{"formula": "TlVF6", "sg": "R-3m", "xc": "r2SCAN", "electron effective mass [m0]": 2.93}